DFT results

1. monoclinic HfO2 [P21/c], Sr on Hf's site next to W on Hf's site: HSE06 magnetic moment (q = 0) 0 μ_B, magnetic moment (q = -1) 1 μ_B, magnetic moment (q = -2) 2 μ_B